Calculated properties

## Hg2BiI in R3m
r2SCAN meta-GGA results
remark: doubtful: it includes the strain energy of another functional's geometry
formation energy from the elements: -0.11 eV atom⁻¹